LaAgSeTe (#166) / DFT-PBEsol / lowest ω<sub>opt</sub>(Γ) (< 0 if imaginary) 15.54 cm⁻¹
SrCa<sub>8</sub>Mg<sub>4</sub> (#139), Ba dopant on a Ca site (12-fold site), 12.5% Ba / DFT-HSE06 / density of states N(E) averaged over approximately E<sub>F</sub> ± 0.4 eV 0.816 states/eV per atom